- 5-layer stack of BN in Ab Bc Cb Ba Ac stacking, sites lettered from the bottom, anions in capitals: rev-vdW-DF2 with spin-orbit coupling (remark: not checked against measurements) mean electrostatic potential at the atomic positions in layer 2 referenced to that in layer 1 (bottom layer counted first) 160.9 mV, mean electrostatic potential at the atomic positions in layer 3 referenced to that in layer 2 (bottom layer counted first) 8.1 mV, mean electrostatic potential at the atomic positions in layer 4 referenced to that in layer 3 (bottom layer counted first) 136.9 mV, mean electrostatic potential at the atomic positions in layer 5 referenced to that in layer 4 (bottom layer counted first) 108.0 mV
- 5-layer stack of MoS2 in AbA BcB CaC AcA CbC stacking, sites lettered from the bottom, anions in capitals: DFT-LDA (remark: not checked against measurements) mean electrostatic potential at the atomic positions in layer 2 referenced to that in layer 1 (bottom layer counted first) -68.4 mV, mean electrostatic potential at the atomic positions in layer 3 referenced to that in layer 2 (bottom layer counted first) -83.5 mV, mean electrostatic potential at the atomic positions in layer 4 referenced to that in layer 3 (bottom layer counted first) -1.9 mV, mean electrostatic potential at the atomic positions in layer 5 referenced to that in layer 4 (bottom layer counted first) -93.8 mV
- 5-layer WSe2 with AbA BcB AbA BaB AcA stacking, sites lettered from the bottom, anions in capitals: optB86b-vdW (remark: not checked against measurements) mean electrostatic potential at the atomic positions in layer 2 referenced to that in layer 1 (bottom layer counted first) -39.3 mV, mean electrostatic potential at the atomic positions in layer 3 referenced to that in layer 2 (bottom layer counted first) 48.2 mV, mean electrostatic potential at the atomic positions in layer 4 referenced to that in layer 3 (bottom layer counted first) -0.1 mV, mean electrostatic potential at the atomic positions in layer 5 referenced to that in layer 4 (bottom layer counted first) -57.7 mV
- 5-layer stack of WS2 in AbA BcB CaC AbA CaC stacking, sites lettered from the bottom, anions in capitals: HSE06 on r²SCAN+rVV10 geometries (remark: not checked against measurements) mean electrostatic potential at the atomic positions in layer 2 referenced to that in layer 1 (bottom layer counted first) -41.7 mV, mean electrostatic potential at the atomic positions in layer 3 referenced to that in layer 2 (bottom layer counted first) -49.3 mV, mean electrostatic potential at the atomic positions in layer 4 referenced to that in layer 3 (bottom layer counted first) -49.2 mV, mean electrostatic potential at the atomic positions in layer 5 referenced to that in layer 4 (bottom layer counted first) 41.2 mV